amorphous B₂O₃ on top of single-layer WS₂
functional: r²SCAN with hybrid band edges
remark: a learned potential made the glass; this method failed its lab check
conduction band discontinuity (B₂O₃ minus WS₂): 3.292 eV